KMgSb (space group P4/nmm) by r2SCAN+rVV10 => energy above hull 0.0 meV/atom, cohesive energy 2.59 eV/atom, density 3.27 g/cm³, formation energy with spin-orbit coupling -0.741 eV/atom
CsCl-type AgZn(111), terminated by Zn over Ag and, on the other side, terminated by Ag over Zn by r2SCAN meta-GGA => mean surface energy 1.18 J/m², mean tensile surface stress averaged over directions 0.7 N/m